DFT results

When the attack of the F⁻ ion on SiH(SiH3)2–Br (a cluster mimicking halogen-etched silicon) with Si–Br bond cleavage under aqueous conditions (explicit solvation by 3 further H2O, 1 mol dm⁻³ etchant, by an associative mechanism) is calculated with r2SCAN-D4/SMD//B3LYP-D4 (remark: this method missed its lab check), the Gibbs energy of the reactant complex relative to the separated reactants (25 °C) is 31.0 kJ/mol, the Gibbs energy of the intermediate relative to the separated reactants (adduct, 25 °C) is -36.6 kJ/mol and the Gibbs energy of the product complex relative to the separated reactants (25 °C) is -44.5 kJ/mol.